Calculated properties

r2SCAN meta-GGA run on YOF [P2₁/c, monoclinic] finished: 46 component of the elastic stiffness tensor in Voigt notation = -5.9 GPa
r2SCAN meta-GGA run on Y₆P₅Te [C2/m, monoclinic] finished: 46 component of the elastic stiffness tensor in Voigt notation = 19.1 GPa
r2SCAN meta-GGA run on ZnY₂Si [P2₁/m, monoclinic] finished: 11 component of the elastic stiffness tensor in Voigt notation = 145 GPa, 12 component of the elastic stiffness tensor in Voigt notation = 38.1 GPa, 13 component of the elastic stiffness tensor in Voigt notation = 50.2 GPa, 22 component of the elastic stiffness tensor in Voigt notation = 151 GPa, 23 component of the elastic stiffness tensor in Voigt notation = 48.7 GPa, 33 component of the elastic stiffness tensor in Voigt notation = 119 GPa
r2SCAN meta-GGA run on Ru₄NbZr₃ [Pmmm, orthorhombic] finished: 44 component of the elastic stiffness tensor in Voigt notation = 103 GPa, 55 component of the elastic stiffness tensor in Voigt notation = 70.0 GPa, 66 component of the elastic stiffness tensor in Voigt notation = 68.3 GPa
r2SCAN+rVV10 run on Fe₂Cs₄S₅ [P1̄, triclinic] finished: 44 component of the elastic stiffness tensor in Voigt notation = 13.7 GPa, 55 component of the elastic stiffness tensor in Voigt notation = 8.6 GPa, 66 component of the elastic stiffness tensor in Voigt notation = 14.1 GPa, 14 component of the elastic stiffness tensor in Voigt notation = -0.6 GPa, 15 component of the elastic stiffness tensor in Voigt notation = -3.7 GPa, 16 component of the elastic stiffness tensor in Voigt notation = -3.2 GPa
r2SCAN meta-GGA run on La₆Ge₂VS₁₄ [P3, trigonal] finished: 11 component of the elastic stiffness tensor in Voigt notation = 109 GPa, 12 component of the elastic stiffness tensor in Voigt notation = 38.0 GPa, 13 component of the elastic stiffness tensor in Voigt notation = 46.5 GPa, 33 component of the elastic stiffness tensor in Voigt notation = 93.8 GPa, 44 component of the elastic stiffness tensor in Voigt notation = 37.4 GPa, 14 component of the elastic stiffness tensor in Voigt notation = -1.2 GPa
r2SCAN+rVV10 run on RhPCl₂ [P3m1, trigonal] finished: 11 component of the elastic stiffness tensor in Voigt notation = 122 GPa, 12 component of the elastic stiffness tensor in Voigt notation = 42.5 GPa, 13 component of the elastic stiffness tensor in Voigt notation = 13.2 GPa, 33 component of the elastic stiffness tensor in Voigt notation = 48.2 GPa, 44 component of the elastic stiffness tensor in Voigt notation = 7.5 GPa, 14 component of the elastic stiffness tensor in Voigt notation = -3.4 GPa
r2SCAN meta-GGA run on Ga₂RhMgSc₄ [R3̄m, rhombohedral] finished: 11 component of the elastic stiffness tensor in Voigt notation = 148 GPa, 12 component of the elastic stiffness tensor in Voigt notation = 68.2 GPa, 13 component of the elastic stiffness tensor in Voigt notation = 37.5 GPa, 33 component of the elastic stiffness tensor in Voigt notation = 183 GPa, 44 component of the elastic stiffness tensor in Voigt notation = 34.2 GPa, 14 component of the elastic stiffness tensor in Voigt notation = -10.3 GPa
r2SCAN meta-GGA run on CaInB₂O₆ [R3̄, rhombohedral] finished: 15 component of the elastic stiffness tensor in Voigt notation = -9.2 GPa
r2SCAN meta-GGA run on Zn₅Au₂Ni [I4/mmm, tetragonal] finished: 11 component of the elastic stiffness tensor in Voigt notation = 201 GPa, 12 component of the elastic stiffness tensor in Voigt notation = 72.2 GPa, 13 component of the elastic stiffness tensor in Voigt notation = 127 GPa, 33 component of the elastic stiffness tensor in Voigt notation = 128 GPa, 44 component of the elastic stiffness tensor in Voigt notation = 69.2 GPa, 66 component of the elastic stiffness tensor in Voigt notation = 12.1 GPa
r2SCAN meta-GGA run on LaAg2CuF8 [P-1] finished: 24 component of the elastic stiffness tensor in Voigt notation = -0.6 GPa, 25 component of the elastic stiffness tensor in Voigt notation = -2.3 GPa, 26 component of the elastic stiffness tensor in Voigt notation = -6.6 GPa, 34 component of the elastic stiffness tensor in Voigt notation = -4.6 GPa, 35 component of the elastic stiffness tensor in Voigt notation = -2.0 GPa, 36 component of the elastic stiffness tensor in Voigt notation = -1.7 GPa
r2SCAN meta-GGA run on Al₄Au₈Sr [I4/mmm, tetragonal] finished: 11 component of the elastic stiffness tensor in Voigt notation = 174 GPa, 12 component of the elastic stiffness tensor in Voigt notation = 96.2 GPa, 13 component of the elastic stiffness tensor in Voigt notation = 79.1 GPa, 33 component of the elastic stiffness tensor in Voigt notation = 147 GPa, 44 component of the elastic stiffness tensor in Voigt notation = 8.2 GPa, 66 component of the elastic stiffness tensor in Voigt notation = 38.1 GPa
r2SCAN meta-GGA run on Al₅TaTi₂ [I4/mmm, tetragonal] finished: 11 component of the elastic stiffness tensor in Voigt notation = 200 GPa, 12 component of the elastic stiffness tensor in Voigt notation = 106 GPa, 13 component of the elastic stiffness tensor in Voigt notation = 86.5 GPa, 33 component of the elastic stiffness tensor in Voigt notation = 217 GPa, 44 component of the elastic stiffness tensor in Voigt notation = 115 GPa, 66 component of the elastic stiffness tensor in Voigt notation = 97.4 GPa
r2SCAN meta-GGA run on MnPdAu [Cm] finished: 46 component of the elastic stiffness tensor in Voigt notation = -5.3 GPa
r2SCAN meta-GGA run on Ba2Pd5Ga4 [Fmmm] finished: 44 component of the elastic stiffness tensor in Voigt notation = 34.5 GPa, 55 component of the elastic stiffness tensor in Voigt notation = 48.3 GPa, 66 component of the elastic stiffness tensor in Voigt notation = 21.3 GPa
r2SCAN+rVV10 run on AgInSiSe4 [I-4] finished: 11 component of the elastic stiffness tensor in Voigt notation = 55.1 GPa, 12 component of the elastic stiffness tensor in Voigt notation = 28.4 GPa, 13 component of the elastic stiffness tensor in Voigt notation = 31.3 GPa, 33 component of the elastic stiffness tensor in Voigt notation = 51.9 GPa, 44 component of the elastic stiffness tensor in Voigt notation = 25.8 GPa, 66 component of the elastic stiffness tensor in Voigt notation = 28.4 GPa